Computed values

r2SCAN run on Ag₂Ga₂S₃O in C2 finished: energy of mixing from AgGaS2 and AgGaO2 in the I-42d structure = 27.37 meV/atom